{"formula": "ZB indium monophosphide", "case": "C at the In position (C_{In})", "xc": "G0W0@r²SCAN + r²SCAN+rVV10 relaxation energies", "remark": "not converged with the cell's size; not checked against measurements", "transition level above valence band (+1/0) [eV]": 0.99, "transition level above valence band (0/-1) [eV]": 1.33, "observed": "InP (F-43m): defect level above the valence band 0.0413 eV (for C, acceptor)"}
{"formula": "baddeleyite-type hafnium(IV) oxide", "case": "W at the Hf position (W_{Hf}), lowest-energy configuration for each charge state", "xc": "HSE06", "remark": "not checked against measurements", "transition level above valence band (+2/+1) [eV]": 2.80, "pressure coefficient of the transition level's height above the valence band (+2/+1) [meV/GPa]": 1, "pressure coefficient of the transition level's depth below the conduction band (+2/+1) [meV/GPa]": -1}
{"formula": "c-elemental silicon", "case": "substitutional Sb dopant (Sb_{Si})", "xc": "DD-RSH-CAM + a hydrogenic model with r²SCAN's band mass", "remark": "this method missed its lab check", "transition level above valence band (+1/0) [eV]": 1.06, "transition level below conduction band (+1/0) [eV]": 0.03, "observed": "Si (Fd-3m): defect level above the valence band 1.07 eV (for Sb, donor), defect level below the conduction band 39 meV (for Sb, donor, Si site)"}
{"formula": "theta-aluminum(III) oxide", "case": "oxygen divacancy (V_{O}–V_{O}), lowest-energy configuration for each charge state", "xc": "HSE06", "remark": "its two charges lie on unlike sites or axes; not checked against measurements", "transition level above valence band (0/-1) [eV]": 6.38, "pressure coefficient of the transition level's height above the valence band (0/-1) [meV/GPa]": 16, "pressure coefficient of the transition level's depth below the conduction band (0/-1) [meV/GPa]": 29}